First-principles data

## amorphous Ge15Se67Te18
r2SCAN with HSE06's shift results
remark: a learned potential made the glass; this method failed a lab check: Tauc gap, between like materials
calculated Tauc gap: 1.234 eV

## Si₁₁As₈Te₈₁ glass
r2SCAN with HSE06's shift results
remark: a learned potential made the glass; this method failed a lab check: Tauc gap, between like materials
calculated Tauc gap: 0.629 eV

## amorphous B44Si25Ge23P8 oxide
r2SCAN with HSE06's shift results
remark: a learned potential made the glass
calculated Tauc gap: 6.194 eV
refractive index at 633 nm: 1.518

## Ge₁₂Sb₁₉Te₆₉ glass
r2SCAN with HSE06's shift results
remark: a learned potential made the glass; this method failed a lab check: Tauc gap, between like materials
calculated Tauc gap: 0.590 eV

## 41Bi₂O₃·29.9Ta₂O₅·29.1PbO glass
r2SCAN with HSE06's shift results
remark: a learned potential made the glass
calculated Tauc gap: 3.512 eV
refractive index at 633 nm: 2.311

## 64.2Al₂O₃·24.5P₂O₅·11.3SiO₂ glass
r2SCAN with HSE06's shift results
remark: a learned potential made the glass
calculated Tauc gap: 6.493 eV
refractive index at 633 nm: 1.592

## Si₀.₉₁Al₀.₀₉O₁.₇₀₂N₀.₁₆₈ glass
r2SCAN with HSE06's shift results
remark: a learned potential made the glass
calculated Tauc gap: 6.709 eV
refractive index at 633 nm: 1.517

## 57HfO₂·43BaO glass
r2SCAN with HSE06's shift results
remark: a learned potential made the glass
calculated Tauc gap: 5.202 eV
refractive index at 633 nm: 1.933

## Al₀.₆₆Si₀.₃₄O₀.₈N₀.₅₈ glass
r2SCAN with HSE06's shift results
remark: a learned potential made the glass
calculated Tauc gap: 4.780 eV
refractive index at 633 nm: 1.818

## Ge₂₇As₂₄Te₂₀Se₂₉ glass
r2SCAN with HSE06's shift results
remark: a learned potential made the glass; this method failed a lab check: Tauc gap, between like materials
calculated Tauc gap: 0.958 eV

## Ge₂₁Sb₃₇Te₄₂ glass
r2SCAN with HSE06's shift results
remark: a learned potential made the glass; this method failed a lab check: Tauc gap, between like materials
calculated Tauc gap: 0.379 eV

## amorphous Al53Si34Y13 oxide
r2SCAN with HSE06's shift results
remark: a learned potential made the glass
calculated Tauc gap: 6.388 eV
refractive index at 633 nm: 1.640

## Ge₁₂As₁₅Te₁₀Se₆₃ glass
r2SCAN with HSE06's shift results
remark: a learned potential made the glass; this method failed a lab check: Tauc gap, between like materials
calculated Tauc gap: 1.415 eV

## Ge₁₈Te₈₂ glass
r2SCAN with HSE06's shift results
remark: a learned potential made the glass; this method failed a lab check: Tauc gap, between like materials
calculated Tauc gap: 0.605 eV

## amorphous As34Ge29Te37
r2SCAN with HSE06's shift results
remark: a learned potential made the glass; this method failed a lab check: Tauc gap, between like materials
calculated Tauc gap: 0.571 eV

## (ZrO₂)₀.₉₀₇(Lu₂O₃)₀.₀₉₃ glass
r2SCAN with HSE06's shift results
remark: a learned potential made the glass
calculated Tauc gap: 5.123 eV
refractive index at 633 nm: 2.150

## 67SiO₂·26.6TiO₂·6.4B₂O₃ glass
r2SCAN with HSE06's shift results
remark: a learned potential made the glass
calculated Tauc gap: 5.083 eV
refractive index at 633 nm: 1.601

## Ge₄₂S₅₈ glass
r2SCAN with HSE06's shift results
remark: a learned potential made the glass; this method failed a lab check: Tauc gap, between like materials
calculated Tauc gap: 1.670 eV

## 35.1Al₂O₃·35.8SiO₂·14.2Y₂O₃·14.9TiO₂ glass
r2SCAN with HSE06's shift results
remark: a learned potential made the glass
calculated Tauc gap: 4.811 eV
refractive index at 633 nm: 1.748

## Ge₃₃Te₆Se₆₁ glass
r2SCAN with HSE06's shift results
remark: a learned potential made the glass; this method failed a lab check: Tauc gap, between like materials
calculated Tauc gap: 1.373 eV

## B₀.₆₂Ca₀.₂₁Si₀.₁₇O₀.₈₆₈N₀.₄₀₈ glass
r2SCAN with HSE06's shift results
remark: a learned potential made the glass
calculated Tauc gap: 5.215 eV
refractive index at 633 nm: 1.691

## amorphous Hf91Zr9 oxynitride with 47% N
r2SCAN with HSE06's shift results
remark: a learned potential made the glass
calculated Tauc gap: 3.377 eV
refractive index at 633 nm: 2.460

## 35.1In₂O₃·43.2SnO₂·21.6WO₃ glass
r2SCAN with HSE06's shift results
remark: a learned potential made the glass
calculated Tauc gap: 3.096 eV
refractive index at 633 nm: 2.089

## (La₂O₃)₀.₈₁₈(HfO₂)₀.₁₈₂ glass
r2SCAN with HSE06's shift results
remark: a learned potential made the glass
calculated Tauc gap: 4.961 eV
refractive index at 633 nm: 2.091

## (SiO₂)₀.₈₆₂(B₂O₃)₀.₀₆₄(SrO)₀.₀₇₄ glass
r2SCAN with HSE06's shift results
remark: a learned potential made the glass
calculated Tauc gap: 7.261 eV
refractive index at 633 nm: 1.462

## amorphous Si72Y28 oxynitride with 54% N
r2SCAN with HSE06's shift results
remark: a learned potential made the glass
calculated Tauc gap: 4.424 eV
refractive index at 633 nm: 1.966

## As₁₅Sb₃₈Se₄₇ glass
r2SCAN with HSE06's shift results
remark: a learned potential made the glass; this method failed a lab check: Tauc gap, between like materials
calculated Tauc gap: 1.099 eV

## amorphous Ta57Ti43 oxide
r2SCAN with HSE06's shift results
remark: a learned potential made the glass
calculated Tauc gap: 4.260 eV
refractive index at 633 nm: 2.223

## 68.4SiO₂·23Al₂O₃·8.6B₂O₃ glass
r2SCAN with HSE06's shift results
remark: a learned potential made the glass
calculated Tauc gap: 6.741 eV
refractive index at 633 nm: 1.511

## amorphous Ge34Sb34Se32
r2SCAN with HSE06's shift results
remark: a learned potential made the glass; this method failed a lab check: Tauc gap, between like materials
calculated Tauc gap: 0.411 eV

## (GeO₂)₀.₃₇(TiO₂)₀.₃₆(SiO₂)₀.₂₇ glass
r2SCAN with HSE06's shift results
remark: a learned potential made the glass
calculated Tauc gap: 4.644 eV
refractive index at 633 nm: 1.831

## Ge₁₃Te₈Se₅₃S₂₆ glass
r2SCAN with HSE06's shift results
remark: a learned potential made the glass; this method failed a lab check: Tauc gap, between like materials
calculated Tauc gap: 1.528 eV